formula  symmetry  method  mixing energy relative to Mg3Nd and Cd3Nd in the Fm-3m structure [meV/atom]
MgCd2Nd  Fm-3m  HSE12  -56.65